bare Mo(110), reaction C7H15F3NSi* → CH2* + C6H13F3NSi* at a full inhibitor layer of (dimethylamino)dimethyl(3,3,3-trifluoropropyl)silane (bound by SiMe2(C2H4CF3)(NMe2) → SiC7H15NF3* + ½ H2; 2.0 per nm²), 1.54 nm² cell; transition-state theory on rev-vdW-DF2//r2SCAN+rVV10 (remark: r2SCAN+rVV10 missed its lab check on layers' densities and losses; the products may lie far above their lowest places; the reference surface relaxed to a lower form; with estimated vibrations); log k_b (base 10, backward reaction, s⁻¹) at 250 °C: 7.7
clean (100)-oriented TiN surface, reaction [C4H3S]* + Mo(CO)6 → [C4H3S]Mo(CO)5* + CO at a full inhibitor layer of thiophene (bound by thiophene → C4H3S* + ½ H2; 3.9 per nm²), 1.78 nm² surface unit cell, gas-phase pressure of 10 Pa; transition-state theory on r2SCAN+rVV10 (remark: not checked against measurements; other bonds change too; with estimated vibrations); log k_b (base 10, backward reaction, s⁻¹) at 250 °C: 12.7
AlN(0001), with NH2 on three in four of the top Al atoms and NH3 on the rest, carrying the product of N-H* + MoO2(acac)2 → N-MoO(OH)(acac)2*, reaction MoO(OH)(acac)2* + H2 → MoHO(OH)(acac)* + Hacac, 1.00 nm² cell, gas at 10 Pa; transition-state theory on r2SCAN+rVV10 (remark: not checked against measurements; an unconfirmed saddle; the polar slab has an unscreened field; the precursor's own reaction is doubtful; the saddle covers only part of the step; with estimated vibrations); log k_b (base 10, backward reaction, s⁻¹) at 250 °C: 4.9; log10 of the reactive sticking coefficient at 250 °C: -11.0
clean W(110), reaction MoCl5 → MoCl4* + Cl* at a full inhibitor layer of phenylphosphonic acid (bound by PhPO3H2 → PC6H6O3* + ½ H2; 2.0 per nm²), less one molecule per cell,, 1.48 nm² surface unit cell, gas-phase pressure of 10 Pa; transition-state theory on r2SCAN+rVV10 (remark: not checked against measurements; from a constrained structure, not a true saddle; other bonds change too; with estimated vibrations); log k_b (base 10, backward reaction, s⁻¹) at 400 °C: 10.4